{"compound": "NaCl-type caesium bromide", "method": "WC", "remark": "doubtful: it includes the strain energy of another functional's geometry", "E − E(CsCl-type) [meV per atom]": -5.35}